Simulation summary

Within linear response in r2SCAN, ZnHo5Se4 [I4/m] is found to have an electron-phonon coupling constant of 0.29. Within linear response in r2SCAN, Ag2Ca3Li5 [P4/mbm] is found to have an electron-phonon coupling constant of 0.30. Within linear response in PBEsol, InNi2Sc4Si4 [C2/m] is found to have an electron-phonon coupling constant of 0.20. ScZrN2 [P4/mmm] was studied in linear response in r2SCAN, where its electron-phonon coupling constant equals 0.42.